{"formula": "GaSb", "sg": "F-43m", "case": "in shear on (110) along [001], other stresses relaxed", "xc": "GGA-PBEsol", "remark": "not checked against measurements", "engineering shear strain γ_m corresponding to the stress maximum [%]": 26.8}
{"formula": "reaction Ni(CH3N(CH3)CH2CHN(CH3)CH3)Cl2* → NiCl2* + CH3N(CH3)CH2CHN(CH3)CH3* on Ni-terminated δ-Ni2Si(100) (axes b < a < c)", "xc": "harmonic transition-state theory on rev-vdW-DF2", "remark": "this method missed its lab check on barriers", "log10 of the rate constant of the forward reaction in s⁻¹ at 200 °C": 11.9, "log10 of the rate constant of the forward reaction in s⁻¹ at 300 °C": 12.1, "log10 of the rate constant of the forward reaction in s⁻¹ at 400 °C": 12.2, "log10 of the site-normalized backward rate constant in s⁻¹ at unit coverages, 300 °C": 8.4}
{"formula": "hydroxylated (-111) surface of monoclinic HfO2, bearing 2.3 terminal and 2.3 bridging OH groups per square nanometre", "case": "reaction O-H* + O-Zr(C5H5)(NMe2)2* → (O)2Zr(C5H5)(NMe2)* + HNMe2 (later ligand exchange; following O-H* + ZrCp(NMe2)3 → O-Zr(C5H5)(NMe2)2* + HNMe2; the grafted Zr is bonded to two O of the surface), 1.31 nm² cell", "xc": "r²SCAN+rVV10", "transition-state Bader charge of the reacting Hf atom [e]": 2.67, "transition-state Bader charge of the reacting O atom [e]": -1.30, "transition-state Bader charge of the reacting H atom [e]": 0.57, "transition-state Bader charge of the reacting Zr atom [e]": 2.40, "transition-state Bader charge of the reacting N atom [e]": -1.20}
{"formula": "amorphous indium gallium oxide with an atomic In:Ga ratio of 2:1", "case": "O atom (bonded to 3 In and 1 Ga; 3.19 Å from the defect) at interstitial H (charge +1; as a hydroxyl; nearest metals In at 2.5 Å, In at 2.6 Å, In at 2.7 Å, In at 2.7 Å and Ga at 3.2 Å)", "xc": "r²SCAN", "remark": "such values missed their lab check; a learned potential made the glass", "¹⁷O quadrupole coupling C_Q (eQV_zz/h) [MHz]": 3.89, "EFG tensor asymmetry": 0.24}
{"formula": "(2×1)-reconstructed Si(100) surface with each dimer atom capped by a single F", "case": "etch step (*O)(*Si)(*SiF)SiF + HF(g) → (*O)(*Si)SiF2 + *SiHF (HF breaking the Si-Si dimer bond; O inserted in one of its back bonds), 1.18 nm² cell", "xc": "RPBE//r²SCAN+rVV10", "remark": "r2SCAN+rVV10 missed its lab check on barriers", "activation barrier relative to the adsorbed reactants [eV]": 1.49}
{"formula": "Ge–O bond cleavage of the Ge(GeH3)(OH)2–OGeH3 cluster (native GeOx model) by HCl in water", "case": "3 further explicit waters, etchant at 1 mol/L, its parts already together, associative path", "xc": "ωB97M-V/C-PCM//B3LYP-D4", "remark": "this method missed its lab check", "largest free energy barrier at 25 °C measured from the reactants or any preceding minimum [kJ/mol]": 13.6, "log10 of the Eyring rate constant per bond (s⁻¹) at 25 °C and 1 M preassociated etchant": 10.4}
{"formula": "GeH4 oxidative addition at Rh(Me-amd)(CO)2 forming RhH(Me-amd)(GeH3)(CO)2 in the gas phase", "case": "Me-amd: N,N'-dimethylacetamidinate", "xc": "ωB97M-V//ωB97X-D3(BJ)", "quantum tunnelling correction factor at 100 °C from the Eckart model for the highest transition state": 1, "quantum tunnelling correction factor at 200 °C from the Eckart model for the highest transition state": 1, "quantum tunnelling correction factor at 300 °C from the Eckart model for the highest transition state": 1, "quantum tunnelling correction factor at 400 °C from the Eckart model for the highest transition state": 1}
{"formula": "homogeneous gas-phase protolytic reaction between Rh(CH3O)2F4 and CH3OH producing Rh(CH3O)3F3 and HF", "xc": "PBE0-D3(BJ)//ωB97X-D3(BJ)", "remark": "the same calculation in ωB97M-V missed its lab check on activation energies", "298 K activation enthalpy along the spin-quartet route from the free reactants [kJ/mol]": 37.9}
{"formula": "the reaction CH3CH2CH2CH2* → CH3CH2CH2CH* + H* on Sc/Si-terminated ScSi(010) (axes c < a < b)", "xc": "rev-vdW-DF2", "remark": "not checked against measurements", "reaction energy at infinite separation of the adsorbed species [eV]": 0.72}
{"formula": "amorphous gallium zinc oxide with an atomic Ga:Zn ratio of 5:1", "case": "O atom (bonded to 2 Ga and 1 Zn at 1.83 to 1.93 Å), defect-free, quenched sample 4", "xc": "r²SCAN with semicore states", "remark": "such values missed their lab check; a learned potential made the glass", "¹⁷O quadrupole coupling C_Q (eQV_zz/h) [MHz]": 4.82}
{"formula": "the aqueous cleavage of the Mo-O bond of MoO2(OH)-OMoO2OH (a cluster model of MoO3) by water", "case": "4 further explicit waters, in pure water, hydrolysis", "xc": "ωB97M-V/C-PCM//B3LYP-D4", "remark": "this method missed its lab check; the change with temperature is unreliable; the metal has fewer neighbors than in many solids, so may react far more easily than its film; the metal may hold too few waters; ωB97M-V's barriers on metals are below measured ones; forms with a further bridge, which can be much lower, were left out", "log10 k (Eyring, per bond, k in s⁻¹, 80 °C, pure water)": 7.6, "log10 k (Eyring, per bond, k in s⁻¹, 160 °C, pure water)": 7.6}
{"formula": "α-quartz SiO2", "sg": "P3221", "case": "Ge on Si's site next to a vacancy of O, net spin 1 μB at charge -1 and 0 μB at charge -2", "xc": "HSE", "remark": "the same atoms are lower as another defect", "offset ΔQ of the potential energy curve minima for charge states -1 and -2 [amu^½ Å]": 4.15, "maximum ionic displacement between the -1 and -2 charge states [Å]": 0.41}
{"formula": "Ti substituting for one Al atom in the outermost atomic layer of Al-terminated NiAl(100)", "xc": "BEEF-vdW on rescaled rev-vdW-DF2 geometries", "remark": "the same calculation in rev-vdW-DF2 missed its lab check on pure metals", "energy change on moving the impurity to this site from an equivalent site 5.7 Å below the surface [eV]": -0.23}
{"formula": "beta-Ga2O3", "sg": "C2/m", "case": "Mn on Ga's site, charge -1, spin 5/2, on the Ga site with 6 O at a mean 2.00 Å, about Cs symmetry", "xc": "DD-PBE0 on HSE06 geometries", "integrated spin density summed over all Ga sites [electrons]": 0.03, "integrated spin density summed over all Mn sites [electrons]": 4.63, "integrated spin density summed over all O sites [electrons]": 0.34}
{"formula": "TaN", "sg": "P-6m2", "case": "vacancy-assisted beryllium migration, on Ta's site, paired with a vacancy of Ta", "xc": "RPBE on r²SCAN geometries", "remark": "not checked against measurements; a structure wasn't relaxed in its final electronic state", "vacancy–solute binding energy, positive for attraction [eV]": 1.27}
{"formula": "amorphous indium zinc oxide with an atomic In:Zn ratio of 5:1", "case": "O atom (bonded to 3 In at 2.02 to 2.16 Å), defect-free, quenched sample 7", "xc": "r²SCAN with semicore states", "remark": "such values missed their lab check; a learned potential made the glass", "¹⁷O quadrupole coupling C_Q (eQV_zz/h) [MHz]": 5.11}
{"formula": "zinc blende GaN co-doped with 4.17% Be and 4.17% Ti on the cation sites", "case": "stress-free, one quasi-random Ga44Be2Ti2N48 cell", "xc": "HSE06 on r²SCAN+rVV10 geometries", "remark": "not checked against measurements", "total energy difference with respect to the wurtzite phase [meV per formula unit]": 26.9}
{"formula": "m-ZrO2", "case": "chlorine-on-oxygen substitution (ClO), on the O site with 3 Zr neighbours at a mean 2.09 Å, net spin 1 μB at charge +2 and 0 μB at charge +1", "xc": "HSE", "remark": "one charge is never the lowest (negative U)", "offset ΔQ of the potential energy curve minima for charge states +2 and +1 [amu^½ Å]": 3.31, "maximum ionic displacement between the +2 and +1 charge states [Å]": 0.36}
{"formula": "HCl adsorbed on an aluminum-terminated RuAl(100) slab precovered with 5.6 chlorine atoms per nm²", "case": "1.07 nm² cell", "xc": "optB88-vdW//rev-vdW-DF2", "remark": "the same calculation in rev-vdW-DF2 missed its lab check on clean surfaces; an adsorbed state may be short-lived; the search may have missed a lower arrangement of the layer", "adsorption energy E_ads (negative = bound) [eV]": -0.79}
{"formula": "amorphous indium zinc oxide with an atomic In:Zn ratio of 1:5", "case": "Zn atom (bonded to 4 O at 1.95 to 2.11 Å), defect-free, quenched sample 6", "xc": "r²SCAN with semicore states", "remark": "such values missed their lab check; a learned potential made the glass", "⁶⁷Zn NMR quadrupolar coupling parameter C_Q [MHz]": 38.2}
{"formula": "(100)-oriented Si0.5Ge0.5 with a 2×1 surface whose dimer atoms each carry one Cl", "case": "etch step (*Si)2SiCl2 + Cl2(g) → (*Si)SiCl3 + *SiCl (Cl2 breaking the Si-Si back bond; once the site has reacted with 1 Cl2), at the Si that starts bonded to Cl at 2.04, Cl at 2.06, Si at 2.33 and Si at 2.33 Å, whose 2.33 Å bond breaks, 1.22 nm² cell", "xc": "HSE06-D3(BJ)//r²SCAN+rVV10 with a ωB97M-V cluster correction", "remark": "r2SCAN+rVV10 missed its lab check on barriers; a higher saddle may lie on the way; a lower path may exist; includes the strain of a crowded layer; one random arrangement of the alloy", "activation barrier relative to the adsorbed reactants [eV]": 1.50, "transition-state energy relative to the separated reactants [eV]": 1.31, "reverse barrier height [eV]": 4.09, "overall energy barrier (largest rise from any state to a later one) [eV]": 1.50}
{"formula": "B on Si's site near the interface of HfO2/SiO2 on Si0.75Ge0.25(001) strained to Si", "case": "0.0 Å into the Si0.75Ge0.25 from interface 1, the upper (001) face of Si0.75Ge0.25 against SiO2", "xc": "HISS", "remark": "one site in one model; one charge is only metastable; includes a wider rearrangement of the stack; the same calculation in HSE06 missed its lab check", "ε(+1/0) − E_VBM, Si0.75Ge0.25 [eV]": -1.00}
{"formula": "2H-MoSe2 (P63/mmc) with a substitutional Te_Se density of 6.7×10²⁰ cm⁻³ (2.08% of the Se sublattice)", "case": "bulk layered crystal, periodic array of neutral dopants, at the undoped r2SCAN+rVV10 lattice, no spin-orbit coupling", "xc": "LAK on r²SCAN+rVV10 geometries", "remark": "not checked against measurements", "impurity potential seen by electrons 0.01 eV from E_C at a crystal momentum transfer of 0.63 Å⁻¹ (rms matrix element × V_cell) [eV Å³]": 4}
{"formula": "AuAl2", "sg": "Fm-3m", "case": "Bi on Al's site", "xc": "PBEsol on r²SCAN geometries", "remark": "not checked against measurements", "solution energy of Bi relative to bulk Bi and bulk Al [eV]": 1.83}
{"formula": "amorphous Ga-Zn oxide (Ga:Zn = 2:1)", "case": "O atom (neighbours Zn at 1.92 Å (which has 4 O), Zn at 2.00 Å (4 O), Ga at 2.04 Å (5 O), Ga at 2.05 Å (5 O); 3.74 Å from the defect) at interstitial H (charge -1; as H on metal; nearest metals Ga at 1.5 Å, Ga at 2.6 Å, Ga at 2.8 Å, Ga at 3.1 Å and Zn at 3.1 Å)", "xc": "HSE06 ΔSCF on r²SCAN geometries", "remark": "not checked against measurements; a learned potential made the glass; usually not the lowest form at this charge; includes a lasting rearrangement of the glass; without the cell's charged background, about 0.2 eV higher per unit of positive charge", "XPS chemical shift ΔE_b of the O 1s level relative to its mean in the defect-free film [eV]": -0.27}
{"formula": "GaN", "case": "vacancy–germanium defect pair (VN–GeGa), net spin 1 μB at charge +1 and 0 μB at charge 0", "xc": "HISS", "remark": "such values missed their lab check", "spectral width of the emission at T = 0 K (h⁺ capture, initial q = 0) [eV]": 0.40}
{"formula": "amorphous In-Ga oxide (In:Ga = 1:5)", "case": "O atom (neighbours Ga at 1.87 Å (which has 5 O), Ga at 1.97 Å (4 O), In at 2.03 Å (6 O); 3.56 Å from the defect) at an O vacancy (charge 0; the missing O was bonded to 4 Ga; nearest metals Ga at 1.9 Å, Ga at 1.9 Å, Ga at 2.4 Å, Ga at 2.8 Å and Ga at 3.1 Å), 1 eV broadening, energy scale calibrated to ZnO's measured peak", "xc": "LAK with a full core hole on r²SCAN geometries", "remark": "such values missed their lab check; a learned potential made the glass; includes a lasting rearrangement of the glass", "photon energy at which the O K-edge absorption cross section first reaches 0.25 Mb [eV]": 531.60, "normalized first moment of the O K-edge XAS spectrum over 528–548 eV [eV]": 538.87, "position of the 1st of 3 absorption peaks at the O K edge [eV]": 533.4, "hν at the 2nd of 3 O K-edge absorption maxima [eV]": 535.2, "photon energy at the 3rd of 3 O K-edge absorption maxima [eV]": 541.2}
{"formula": "Aurivillius-phase SrBi2Ta2O9", "sg": "Cmc2_1", "case": "aluminum-on-strontium substitution (AlSr), with the pure elements as reservoirs", "xc": "r²SCAN with HSE06 band edges", "remark": "not checked against measurements", "energy of defect formation with the Fermi level at the gap centre [eV]": 1.85, "most stable charge state with the Fermi level at midgap [e]": 1}
{"formula": "Ta2C", "sg": "P-3m1", "case": "interstitial titanium (Ti_i) diffusion", "xc": "r²SCAN", "Bader charge on Ti at the saddle point [e]": 0.25, "magnetic moment of Ti at the transition state [Bohr magnetons]": 0, "transition-state relaxation volume [Å3]": 19.7, "shortest Ti-Ta interatomic distance at the saddle point [Å]": 2.02, "shortest Ti-C interatomic distance at the saddle point [Å]": 2.22}
{"formula": "3C-SiC", "sg": "F-43m", "case": "yttrium-on-silicon substitution (YSi), charge +1, 2 unpaired electrons, no free-carrier scattering", "xc": "r²SCAN + T-matrix and Boltzmann transport", "remark": "this method missed its lab check on dopants that give free carriers; the defect's scattering is probably a little low; leaves out scattering by the defect's spin or reorientation; may not be converged in the phonon mesh; rough, as it's largely extrapolated to long waves", "κ_ph (T = 300 K, n_def = 1 × 10²¹ cm⁻³) [W/m-K]": 50.7}
{"formula": "GaP(001) in its 2×4 mixed-dimer structure, otherwise bare", "case": "reaction AsH2C(CH3)3(g) + Cl* → AsHC(CH3)3* + HCl(g) (exchange with a surface group; the molecule's H atom bonds to the surface group's Cl atom, and the rest of the molecule stays on the surface) at a surface Ga atom, a neighbouring P bears H, 2.36 nm² cell", "xc": "r²SCAN+rVV10", "remark": "its k-points omit Γ, so the gap may be too wide", "pre-reaction HOMO level of the slab relative to E_vac [eV]": -5.22, "E_LUMO − E_vac of the slab before reaction [eV]": -3.76, "energy of the slab's highest occupied state with respect to vacuum after reaction and desorption of any gaseous byproduct [eV]": -4.78}
{"formula": "quartz-type GeO2", "case": "nitrogen–hafnium defect pair (NO–HfGe), in its lowest form at each charge", "xc": "HSE", "remark": "the supercell may bias an open shell's anisotropy; not checked against measurements", "rate of change of the formation energy with equibiaxial tensile strain in (001), charge +1, Fermi level at the top of the valence band [meV/%]": -43, "dE_f/dε for uniaxial stress ∥ [100] (ε > 0 in tension, q = +1, E_F = E_VBM, min. over orientations) [meV/%]": -71, "max. dE_f/dε over orientations (uniaxial stress ∥ [100], tensile ε > 0, q = +1, E_F = E_VBM) [meV/%]": 42}